Crystal & Symmetry & System & Functional & Remark & Surface energy [J/m^2] & lab value \\
\hline
Hf3Ge2 & P4/mbm & (100) surface, 3.5 Å film & DFT-PBEsol & - & 2.40 & - \\
yttrium cobaltite(11-20) slab & R-3c & film 5.3 angstroms in thickness & DFT-PBE & doubtful: it includes the strain energy of another functional's geometry & 1.06 & - \\
Li2SiO3 & Cmc21 & (110) surface, 9.2 Å film & PET-OMAD-S (machine-learned potential) & - & 1.58 & - \\
rock salt tin telluride(0 0 1) slab & Fm-3m & film 16.0 angstroms in thickness & DFT-PBE & - & 0.16 & - \\
IrCoGe2 & P21 & (100) surface, 14.2 Å film & DFT-PBE & doubtful: it includes the strain energy of another functional's geometry & 1.32 & - \\
PbSiGe2 & Pmn21 & (100) surface, 8.4 Å film & DFT-PBE & - & 0.65 & - \\
HfTiSi4(0 1 0) slab & Amm2 & film 3.6 angstroms in thickness & DFT-PBE & doubtful: it includes the strain energy of another functional's geometry & 2.05 & - \\
L12 Pt3Zn(1 1 1) slab & Pm-3m & film 6.7 angstroms in thickness & DFT (r2SCAN) & doubtful: it includes the strain energy of another functional's geometry & 1.55 & - \\
CuNiTe2(10-10) slab & P-3m1 & film 3.6 angstroms in thickness & PET-OMat-S (machine-learned potential) & - & 0.40 & - \\
TiTaSi4(1 1 0) slab & C2/m & film 3.4 angstroms in thickness & PET-OMAD-S (machine-learned potential) & - & 2.22 & - \\
Mg5ZnO6(1 0 0) slab & C2/m & film 13.6 angstroms in thickness & PET-OMat-S+D3(BJ) (machine-learned potential) & - & 2.62 & - \\
trititanium pentoxide(0 0 1) slab & Cmcm & film 4.9 angstroms in thickness & DFT (LDA) & - & 1.24 & - \\
B1 scandium nitride(0 0 1) slab & - & film 6.8 angstroms in thickness & DFT (r2SCAN) & doubtful: it includes the strain energy of another functional's geometry & 1.38 & - \\
MoFe2B4(0 0 1) slab & Immm & film 18.8 angstroms in thickness & DFT (r2SCAN) & doubtful: it includes the strain energy of another functional's geometry & 2.06 & - \\
4H hexagonal silver(0001) slab & - & film 7.0 angstroms in thickness & DFT (r2SCAN) & - & 0.94 & Ag (Fm-3m): mean surface energy = 1.14 J/m² (crystal-vapor) \\
CdSnSb2(11-20) slab & R3m & film 4.6 angstroms in thickness & DFT (r2SCAN) & doubtful: it includes the strain energy of another functional's geometry & 0.33 & - \\
scandium oxide(0001) slab & R-3c & film 9.4 angstroms in thickness & SevenNet-l3i5 (machine-learned potential) & - & 1.31 & - \\
Si4C3Ge & Cm & (010) surface, 4.8 Å film & DFT-PBEsol & doubtful: it includes the strain energy of another functional's geometry & 1.48 & - \\
B1 zinc oxide(0 0 1) slab & - & film 10.7 angstroms in thickness & DFT-PBE & - & 0.60 & - \\
ScTaGa2As2(1 1 0) slab & F222 & film 8.8 angstroms in thickness & PBE+rVV10L & doubtful: it includes the strain energy of another functional's geometry & 0.86 & - \\
GaAlAsSb & R3m & (11-20) surface, 8.4 Å film & PET-MAD-S 1.6 (machine-learned potential) & - & 0.65 & - \\
tetragonal zirconia(1 0 0) slab & - & film 3.6 angstroms in thickness & rigid-ion Morse (force field) & doubtful & 2.16 & ZrO2 (tetragonal, P42/nmc): mean surface energy = 0.9 J/m² (nanostructure, surface enthalpy, nanocrystalline samples, area from XRD crystallite size, oxide melt solution calorimetry) \\
rh-indium oxide(0001) slab & - & film 9.7 angstroms in thickness & DFT-PBEsol & - & 1.21 & - \\
calcium plumbate(0 1 0) slab & Pbam & film 9.7 angstroms in thickness & SevenNet-0 (machine-learned potential) & - & 0.96 & - \\
PtCoO2 & R-3m & (11-20) surface, 4.2 Å film & PW91 & doubtful: it includes the strain energy of another functional's geometry & 1.76 & - \\
B32 sodium thallide(0 0 1) slab & - & film 7.5 angstroms in thickness & AM05 & doubtful: it includes the strain energy of another functional's geometry & 0.40 & - \\
Li3AuS2 & Ibam & (010) surface, 5.6 Å film & DFT-PBEsol & - & 0.59 & - \\
K2MoCl6 & Fm-3m & (111) surface, 5.6 Å film & DFT-PBEsol & - & 0.07 & - \\
Ag2GeS3(1 0 0) slab & Cmc2_1 & film 17.5 angstroms in thickness & DFT-PBEsol & - & 0.16 & - \\
NbW2Mo(0 1 0) slab & Cmm2 & film 9.0 angstroms in thickness & revPBE & doubtful: it includes the strain energy of another functional's geometry & 2.84 & - \\
hcp scandium(0001) slab & P6_3/mmc & film 5.2 angstroms in thickness & DFT (LDA) & doubtful: it includes the strain energy of another functional's geometry & 1.29 & - \\
Hf3ZrN4(0 1 0) slab & C2/m & film 8.0 angstroms in thickness & PET-OMat-S (machine-learned potential) & - & 2.21 & - \\